DFT results

r²SCAN+U run on orthorhombic CrLiNiO₈P₂ (Pmn2₁, orthorhombic) finished: mass density = 3.94 g/cm3, energy relative to the most stable decomposition products = 16 meV per atom
r²SCAN+U+rVV10 run on tetragonal CrNi₆O₈ (P4̄m2, tetragonal) finished: mass density = 6.13 g/cm3, energy relative to the most stable decomposition products = 121 meV per atom, DOS(EF) = 0.30 per eV per atom
r2SCAN run on rhombohedral CoO₆Sc₃ (R3̄, rhombohedral) finished: mass density = 4.39 g/cm3, energy relative to the most stable decomposition products = 21 meV per atom, cohesive energy Ec = 6.59 eV atom⁻¹
PBEsol run on hexagonal P₃STi₄ (P6̄m2, hexagonal) finished: mass density = 4.36 g/cm3, energy relative to the most stable decomposition products = 68 meV per atom, DOS(EF) = 0.83 per eV per atom
r2SCAN run on orthorhombic Ca₃HNi (Cmcm, orthorhombic) finished: mass density = 2.66 g/cm3, cohesive energy Ec = 2.79 eV atom⁻¹, DOS(EF) = 0.414 per eV per atom
r2SCAN run on rhombohedral C₃SiTi₄ (R3̄m, rhombohedral) finished: mass density = 4.60 g/cm3, energy relative to the most stable decomposition products = -1 meV per atom, cohesive energy Ec = 6.72 eV atom⁻¹, DOS(EF) = 0.28 per eV per atom [experiment: C3SiTi4 (P63/mmc): density 4.59 g/cm³ (theoretical density from lattice parameters)]
r2SCAN run on cubic Co₂CuTe₄ (Fd3̄m, cubic) finished: mass density = 7.49 g/cm3, energy relative to the most stable decomposition products = -27 meV per atom, cohesive energy Ec = 3.37 eV atom⁻¹, DOS(EF) = 0.35 per eV per atom
r²SCAN+rVV10 run on La5PdSe4 (I4/mmm) finished: mass density = 6.58 g/cm3, energy relative to the most stable decomposition products = 37 meV per atom, cohesive energy Ec = 5.57 eV atom⁻¹, DOS(EF) = 0.69 per eV per atom
r2SCAN run on AgNbO3 (Pbcm) finished: mass density = 6.75 g/cm3, energy relative to the most stable decomposition products = 15 meV per atom, cohesive energy Ec = 5.64 eV atom⁻¹ [experiment: AgNbO3 (phase not stated): density 6.8 g/cm³ (theoretical (X-ray) density)]
r²SCAN+rVV10 run on cubic Au₃TaTe₄ (P4̄3m, cubic) finished: mass density = 8.88 g/cm3, cohesive energy Ec = 3.92 eV atom⁻¹
r2SCAN run on Th3P4-type N₄Ti₃ (I4̄3d, cubic) finished: mass density = 5.18 g/cm3, energy relative to the most stable decomposition products = 230 meV per atom, cohesive energy Ec = 6.21 eV atom⁻¹
r2SCAN run on rhombohedral Hf₂K₂N₃O₂Y (R3̄m, rhombohedral) finished: mass density = 6.80 g/cm3, energy relative to the most stable decomposition products = 24 meV per atom, cohesive energy Ec = 6.01 eV atom⁻¹
r²SCAN+U+rVV10 run on trigonal Cl₈MnTi₃ (P3̄m1, trigonal) finished: mass density = 2.90 g/cm3, energy relative to the most stable decomposition products = 3 meV per atom
r2SCAN run on cubic CoS (F4̄3m, cubic) finished: mass density = 4.27 g/cm3, energy relative to the most stable decomposition products = -37 meV per atom, cohesive energy Ec = 4.35 eV atom⁻¹ [experiment: CoS (P63/mmc): density 5.95 g/cm³, cohesive energy 4.1 eV per atom]
r²SCAN+U run on CaMoO3 (Pnma) finished: mass density = 5.10 g/cm3, energy relative to the most stable decomposition products = 6 meV per atom [experiment: density 5.171 g/cm³ (perovskite type, X-ray cell volume)]
r²SCAN+rVV10 run on trigonal Sb₂Te (P3̄m1, trigonal) finished: mass density = 6.82 g/cm3, energy relative to the most stable decomposition products = 89 meV per atom, cohesive energy Ec = 2.68 eV atom⁻¹, DOS(EF) = 0.50 per eV per atom
r2SCAN run on Ni5Ga2Te2 (P-3m1) finished: mass density = 7.83 g/cm3, energy relative to the most stable decomposition products = 31 meV per atom, cohesive energy Ec = 4.01 eV atom⁻¹, DOS(EF) = 0.63 per eV per atom
r2SCAN run on hexagonal In₁₉Pt₈Sc₃ (P6₃/mmc, hexagonal) finished: mass density = 9.97 g/cm3, energy relative to the most stable decomposition products = 65 meV per atom, cohesive energy Ec = 4.00 eV atom⁻¹, DOS(EF) = 0.41 per eV per atom
PBEsol run on tetragonal Ca₄IrZr (P4/nmm, tetragonal) finished: mass density = 3.74 g/cm3, energy relative to the most stable decomposition products = 30 meV per atom, DOS(EF) = 1.39 per eV per atom
r2SCAN run on thortveitite-type Lu₂O₇Si₂ finished: mass density = 6.24 g/cm3, energy relative to the most stable decomposition products = -20 meV per atom, cohesive energy Ec = 6.93 eV atom⁻¹ [experiment: density 6.23 g/cm³ (thortveitite type, monoclinic)]
r2SCAN run on tetragonal Co₄FeIr (P4/mmm, tetragonal) finished: mass density = 11.32 g/cm3, energy relative to the most stable decomposition products = 23 meV per atom, cohesive energy Ec = 5.17 eV atom⁻¹, DOS(EF) = 0.66 per eV per atom
rev-vdW-DF2 run on rhombohedral Al₂CS (R3̄m, rhombohedral) finished: mass density = 2.63 g/cm3, energy relative to the most stable decomposition products = -25 meV per atom
r2SCAN run on GaAl3O6 (Ia-3) finished: mass density = 4.52 g/cm3, energy relative to the most stable decomposition products = 57 meV per atom, cohesive energy Ec = 6.01 eV atom⁻¹
PBEsol run on NiAs-type IrSb finished: mass density = 13.51 g/cm3, energy relative to the most stable decomposition products = 110 meV per atom, DOS(EF) = 0.49 per eV per atom